When monoclinic Mo₉O₂₅ in Pc, No. 7 is calculated with r2SCAN+U, the volume is 15.3 Å³ per atom.
We ran r²SCAN on orthorhombic V₂W₃Cr in Cmmm, No. 65 and found that its V 3d PDOS per atom integrated over occupied states is 3.9, its occupied V 3d band centre relative to E_F is -1.77 eV, its W 5d PDOS per atom integrated over occupied states is 5.0, its occupied W 5d band centre relative to E_F is -2.47 eV, its Cr 3d PDOS per atom integrated over occupied states is 5.2 and its occupied Cr 3d band centre relative to E_F is -2.00 eV.